First-principles data

Q: What does LDA give for rutile TiO2 with 1 Gd for Ti and 1 F for O in 8 formula units (lowest arrangement found, stress-free, space group P1, the ideal rutile cell's axes a ≤ b) (remark: the same calculation in r2SCAN+rVV10 missed its lab check; the cell is polar, so this may be a frozen ferroelectric's response; undoped rutile TiO2 comes out much too soft)?
A: The soft TO mode frequency for E ∥ c is 131 cm^-1, the soft-mode fraction of the ionic dielectric tensor component ε_ion,bb is 0.18 and the c-axis soft-mode contribution normalized to the c-axis ionic dielectric constant is 0.12.